DFT results

Al on C's site next to S on C's site in C (Fd-3m) (charge 0, spin 1/2, about Cs symmetry, nucleus: C with 4 C at 1.51 to 1.58 Å, 2.43 Å from the atom with the most spin, mean of 2 alike) was studied in PBEsol on HSE06 geometries, where its A_iso(¹³C) equals 29.4 MHz, its ¹³C anisotropic hyperfine parameter b (A∥ = a + 2b) equals -0.71 MHz and its site spin magnetisation (Voronoi-cell integration) equals 0.013 electrons. Within RPBE//r2SCAN+rVV10, the reaction Al(NH3)* + NH3(g) → Al(NH3)2* at a top Al atom (originally bonded to 5 F) on α-AlF3(11-20) (1.39 nm² cell) (remark: not checked against measurements; a state may be metastable) is found to have a reaction energy ΔE for taking up the ligand of -0.75 eV. A Ga atom (bonded to 4 O; 3.78 Å from the defect) at an O vacancy holding two H (charge 0; as two H on metals; the missing O was bonded to 2 Ga and 1 Zn; nearest metals Ga at 1.8 Å, Ga at 2.1 Å, Zn at 2.1 Å, Ga at 3.5 Å and Zn at 3.7 Å) in amorphous Ga-Zn oxide (Ga:Zn = 1:1) was studied in LAK on r2SCAN geometries (remark: such values missed their lab check; a learned potential made the glass), where its C_Q(⁷¹Ga) equals -20.5 MHz. an isolated Ru atom on a single MoTe2 layer was studied in r2SCAN+rVV10 (remark: this method missed its lab check on metal adatoms; the adatom is metastable, as it's lower once it enters or rearranges the surface), where its adatom binding energy relative to the free atom (negative = bound) equals -2.692 eV.